initially bare surface of amorphous InGaZnO4 with sulfur replacing 12.0 oxygen atoms per square nanometer, 1.16 nm² surface cell | r2SCAN+rVV10 (remark: a rebuilt layer, which a real surface needn't reach; one patch of a glass that a learned potential made; the slab may be too thin) | mean Bader charge before the modification (surface Zn bonded to 3 S of the added atoms): 1.30 e | mean Bader charge after the modification (surface Zn bonded to 3 S of the added atoms): 1.07 e | mean length of the intact back bonds to O before the modification (surface Zn bonded to 3 S of the added atoms): 1.974 Å | mean length of the intact back bonds to O after the modification (surface Zn bonded to 3 S of the added atoms): 1.985 Å
hydroxylated α-cristobalite SiO2(101) with 4.9 OH/nm² as single silanols, ordered monolayer of the aminosilane C10H17NSi (O-H* + R-SiMe2(NMe2) → O-SiMe2R* + HNMe2, R = phenyl), areal density 2.45 nm⁻², 2-molecule supercell | r2SCAN+rVV10 on rev-vdW-DF2 geometries (remark: this kind of calculation missed its lab check; such changes were mostly too negative) | change in work function on coating (the step in the vacuum level, with no band bending): -0.80 eV
CF2CCl⁺ + F dissociation pathway of isolated C2F3Cl⁺, parent molecule: chlorotrifluoroethylene | ωB97M-V//ωB97X-D3(BJ) (remark: not checked against measurements; a ground state's spin is unsure) | dissociation energy at 0 K: 4.91 eV
gas-phase dissociative ionization e⁻ + SnCl3(OtBu) → SnCl2(OtBu) + Cl⁺ + 2 e⁻ | r2SCAN-D4//ωB97X-D3(BJ) (remark: not checked against measurements) | thermochemical threshold energy at 0 K: 16.53 eV
decomposition of adsorbed CHCHCH to adsorbed C2H2 and adsorbed CH on Al/Co-terminated CoAl(110) | harmonic transition-state theory on RPBE//rev-vdW-DF2 | log10 of the forward rate constant in s⁻¹ (200 °C): 10.3 | log10 of the forward rate constant in s⁻¹ (300 °C): 10.8 | log10 of the forward rate constant in s⁻¹ (400 °C): 11.2 | log10 of the backward rate constant in s⁻¹ (300 °C, per site at unit coverages): 2.4
N on O's site in amorphous In-Ga-Zn oxide (In:Ga:Zn = 4:1:1), at an O site originally bonded to In at 2.08 Å, In at 2.12 Å, In at 2.13 Å | DD-PBE0 (remark: a learned potential made the glass; not checked against measurements, and a related check on crystals missed; one site in one model) | transition level below conduction band (+1/-1): 0.41 eV | transition level above valence band (+1/-1): 2.46 eV
the (10-15)[1-210] symmetric tilt grain boundary in hcp Hf | PBEsol + SOC + Landauer transport (remark: the same calculation in r2SCAN missed its lab check) | specific resistance: 2.98 fΩ m² | mean electron reflection probability: 63.2 % | Landauer conductance per area: 0.2122 ×10¹⁵ S/m²
gaseous AlHMeCl, name: chlorohydrido(methyl)aluminium | ωB97M-V//ωB97X-D3(BJ) | change in the cation's energy on relaxing from the neutral's geometry: -0.69 eV
an isolated pair of neutral Nb and Bi atoms, lowest electronic state found, classical scattering by the repulsive part of the potential, Bi striking Nb at rest, by laboratory energy | scalar-relativistic r2SCAN (remark: not checked against measurements) | nuclear stopping cross section (at 325 eV): 818 eV Å² | nuclear stopping cross section (at 975 eV): 1550 eV Å² | nuclear stopping cross section (at 3249 eV): 2920 eV Å² | nuclear stopping cross section (at 9748 eV): 4860 eV Å²
amorphous SiBCN with 8% H (modelled as Si28B24N54C8H10), reaction Si-N + HF → Si-F + H-N of one molecule with one Si-N bond, at one 1.74 Å bond picked as typical, with the attacked Si bonded to 4 N, and the leaving N to 1 B and 2 Si at angles of 116° and 121° to the bond | r2SCAN+rVV10 (remark: this method missed its lab check on reaction energies; the glass is a bond-switching model; other bonds change too; this glass's gap and easiest reactions may be those of defects; the attacked bond doesn't fully break) | free energy of reaction (each gas at 1 bar, 25 °C): 0.45 eV | free energy of reaction (each gas at 1 bar, 400 °C): 1.06 eV | free energy of reaction (each gas at 1 bar, 900 °C): 1.85 eV
Cu(100) with one Cu atom 1.8 Å below the surface replaced by O, O moves off-site on relaxation | r2SCAN+rVV10 on rescaled rev-vdW-DF2 geometries (remark: the same calculation in rev-vdW-DF2 missed its lab check on pure metals; metastable, as the impurity lies over 1 eV lower away from the site) | substitution energy (O taken from gaseous H2O minus H2, Cu returned to solid Cu): 2.62 eV | segregation energy (from the like site 5.4 Å deep, negative if this site is favored): -0.05 eV
single gas-phase pair of neutral Li and Mn atoms, lowest potential curve found, separated-atom asymptote set to zero | scalar-relativistic Hartree-Fock (remark: not checked against measurements) | interaction energy (0.7 Å apart): 71.30 eV | interaction energy (0.8 Å apart): 45.39 eV | interaction energy (0.9 Å apart): 29.88 eV | interaction energy (1 Å apart): 20.87 eV | interaction energy (1.1 Å apart): 15.01 eV | interaction energy (1.2 Å apart): 11.13 eV
clean W(110), reaction Mo(NtBu)2(NMe2)2 → Mo(NtBu)(NMe2)2* + NtBu* (Mo(NtBu)2(NMe2)2 = bis(tert-butylimido)bis(dimethylamido)molybdenum) at a full inhibitor layer of butanethiol (bound by BuSH → C4H9* + S* + ½ H2; 2.7 per nm²), in-plane cell area 1.48 nm², pressure of the gas 10 Pa | transition-state theory on optB88-vdW//r2SCAN+rVV10 (remark: not checked against measurements; from a constrained structure, not a true saddle; the inhibitors move aside, over an unknown barrier; the product can fall back, so it assumes a further step that takes 1 s; with estimated vibrations) | log10 of the net rate per site in s⁻¹, ignoring competing reactions (150 °C): -27.0 | log10 of the net rate per site in s⁻¹, ignoring competing reactions (250 °C): -25.6 | log10 of the net rate per site in s⁻¹, ignoring competing reactions (350 °C): -24.6
V_O+NH near the interface of amorphous Al2O3 on amorphous InGaZnO4, at a depth of 0.2 Å in amorphous InGaZnO4 from interface 1 | TASK (remark: one site in one model; a metastable level in HSE06; includes a wider rearrangement of the stack; the same calculation in HSE06 missed its lab check) | transition level above valence band of amorphous InGaZnO4 (+2/+1): 1.26 eV
indium zinc oxide (amorphous, 1 In per 2 Zn), O atom (neighbours In at 2.08 Å (which has 5 O), In at 2.17 Å (4 O), In at 2.19 Å (5 O); 2.56 Å from the defect) at an O vacancy (charge +1; the missing O was bonded to 2 In and 2 Zn; nearest metals In at 1.7 Å, Zn at 2.2 Å, Zn at 2.5 Å, In at 2.6 Å and Zn at 2.9 Å) | LAK on r2SCAN geometries (remark: a learned potential made the glass; it may ionize in a larger cell; this form is never the stable one in HSE06) | net s spin on the atom (in its PAW sphere): 0.006 electrons | net p spin on the atom (in its PAW sphere): 0.065 electrons
monocation [Cr(OH)(H2O)4]⁺ in water solution, square pyramidal, quintet | ωB97M-V/SMD//B3LYP-D4 with no outer waters | intrinsic atomic orbital charge on Cr: 1.24 e | mean intrinsic atomic orbital charge per water ligand: 0.11 e | intrinsic atomic orbital charge on the hydroxide ligand: -0.70 e | intrinsic atomic orbital charge on the most positive H: 0.439 e | spin population on Cr: 3.89
wurtzite AlN:Ge with 12.5% cation-site substitution and 4.17% of cation sites vacant for charge compensation, fully relaxed, one Al40Ge6N48 SQS, lowest unconstrained polarization switching pathway found for 48 f.u. | DFT-PBEsol (remark: not checked against measurements) | switching barrier: 81.6 meV per formula unit
dipolar dissociation (DD) channel e⁻ + TiHF2 → F⁻ + [TiHF]⁺ + e⁻ (gas phase) | B2GP-PLYP-D3(BJ)//ωB97X-D3(BJ) (remark: not checked against measurements) | thermochemical threshold energy at 0 K: 10.67 eV
amorphous In-Ga-Zn-O (In:Ga:Zn = 1:1:2), O atom (bonded to 1 In and 2 Zn; 2.61 Å from the defect) at an O vacancy holding two H (charge 0; as two H on metals; the missing O was bonded to 2 In and 2 Zn; nearest metals Zn at 2.1 Å, Zn at 2.2 Å, In at 2.2 Å, In at 2.5 Å and Zn at 3.5 Å) | LAK on r2SCAN geometries (remark: such values missed their lab check; a learned potential made the glass) | quadrupole coupling C_Q of ¹⁷O: 3.46 MHz
binding of Cl⁻ to [SnCl2(H2O)4]²⁺ in aqueous solution to form [SnCl3(H2O)3]⁺ and H2O | PBE0-D3(BJ)/SMD//B3LYP-D4 with 12 explicit outer waters (remark: the same calculation in ωB97M-V/SMD missed its lab check; the method's mean absolute error on like measurements is 2.2 log units) | log10 of the binding constant at 25 °C: 3.2
wurtzite polymorph of GaN, (0001) film, in-plane biaxial strain 0%, best (lowest) unconstrained path found for reversing P in 48 f.u. | HSE06 on r2SCAN+rVV10 geometries (remark: not checked against measurements) | switching barrier: 119.5 meV per formula unit
gas-phase silylation ScCp3 + SiH4 → Sc(SiH3)Cp2 + CpH | PBE0-D3(BJ)//ωB97X-D3(BJ) (remark: not checked against measurements) | reaction enthalpy at 298 K: 88.3 kJ/mol
free-standing 1T-PtSe2 monolayer with Ni at the Pt site | DFT-HSE06 (remark: such values missed their lab check) | transition level above valence band (0/-1): 1.31 eV | transition level below conduction band (0/-1): 0.67 eV | transition level relative to the vacuum level (0/-1): -4.82 eV | transition level above valence band (-1/-2): 2.14 eV | transition level below conduction band (-1/-2): -0.16 eV | transition level relative to the vacuum level (-1/-2): -3.99 eV
rutile SnO2, Mo_Sn center, charge state +2 | DFT-HSE06 | on-site force constant of Mo (softest direction): 23.6 eV/Å² | on-site force constant of Mo (intermediate direction): 27.0 eV/Å² | on-site force constant of Mo (stiffest direction): 38.7 eV/Å²